Calculated properties

compound, system, method, remark, net spin on all the Al atoms [electrons], net spin on all the H atoms [electrons], net spin on all the O atoms [electrons]
corundum (Al2O3), "V_O–H_i center, charge 0, spin 1/2, about C1 symmetry", DD-PBE0 on HSE06 geometries, this charge is never the stable one, 0.50, 0.23, 0.27